Calculated properties

We ran HSE06 + spin-orbit coupling on the ZnSe0.625S0.375/Zn0.6875Hg0.3125S heterojunction on a (001) Zn0.6875Hg0.3125S substrate and found that its band offset CBM(Hg0.3125Zn0.6875S) − CBM(ZnS0.375Se0.625) is -0.733 eV, its band offset VBM(ZnS0.375Se0.625) − VBM(Hg0.3125Zn0.6875S) is 0.211 eV, its calculated E_g(ZnSe0.625S0.375) is 2.625 eV and its calculated E_g(Zn0.6875Hg0.3125S) is 2.103 eV.
When the 2D heterostructure WS2/SbI3 is calculated with r2SCAN+rVV10 with HSE06 band edges, the band offset CBM(WS2) − CBM(SbI3) is 0.231 eV.
We ran r2SCAN+rVV10 with HSE06 band edges on monoclinic TiS3 (001) on cubic AlAs (110) and found that its band offset VBM(TiS3) − VBM(AlAs) is -0.67 eV and its band offset CBM(TiS3) − CBM(AlAs) is -1.57 eV.
When Si→C substitution at the NiSi(101)/Si(111) junction interface (1.95×10¹⁴ cm⁻²) is calculated with HSE06 (remark: another sort of site lies lower; a lone dopant may differ; an idealized interface; the same calculation in r2SCAN failed its lab check), the n-type Schottky barrier Φ_Bn is 0.78 eV and the SBH for holes is 0.38 eV.
When HfB2 on GaSb(001) is calculated with r2SCAN with HSE06 band edges (remark: this method failed a lab check: a barrier's change between two contacts on one III–V crystal; this method failed a lab check: a barrier's change between two nitrides or other such compounds on Si or Ge), the electron barrier height is 0.50 eV and the hole barrier height is 0.04 eV.
We ran r2SCAN+rVV10 on a film of cubic TmAu (110) on cubic LaPd3 (110) and found that its separation work is 3.24 J/m2, its shortest film–substrate distance is 2.58 angstrom and its contact potential difference is -0.65 eV.
We ran r2SCAN+rVV10 on the interface between Pt (111) and YOF (0001) and found that its equilibrium interface separation d_eq is 2.56 angstrom.
When the interface between TaV2 and In2AsP (110) is calculated with r2SCAN with HSE06 band edges (remark: this method failed its lab check), the electron barrier height is -0.07 eV and the hole barrier height is 0.82 eV.
We ran r2SCAN on a film of AlMo on a-HfO2 (remark: a learned potential made the glass) and found that its vacuum work function of the separated metal slab is 4.134 eV and its unrelaxed interfacial separation energy per unit area is 2.128 J/m2.
We ran r2SCAN+rVV10 with HSE06 band edges on orthorhombic P (010) on hexagonal InGaO3 (10-12) and found that its band offset VBM(P) − VBM(InGaO3) is 3.63 eV and its band offset CBM(P) − CBM(InGaO3) is 0.73 eV.
We ran r2SCAN+rVV10 on a film of monoclinic Pd7Se2 (10-1) on cubic TiC (100) and found that its separation work is 2.49 J/m2, its shortest film–substrate distance is 2.03 angstrom and its contact potential difference is 0.40 eV.
When a film of B1 HoAs (100) on cubic RuSi (100) is calculated with r2SCAN+rVV10, the shortest film–substrate distance is 2.42 angstrom and the interface dipole is -0.63 eV.